We ran DFT-PBEsol on randomly distributed O interstitials in CoSi2 (No. 225) (5.8 per 100 lattice sites) (remark: not fully relaxed) and found that its minimum interatomic distance r_min for O-O pairs is 2.53 Å, its d_min(O–Co) is 1.80 Å, its d_min(O–Si) is 1.66 Å, its minimum interatomic distance r_min for Co-Co pairs is 3.51 Å, its d_min(Co–Si) is 2.13 Å and its minimum interatomic distance r_min for Si-Si pairs is 2.33 Å.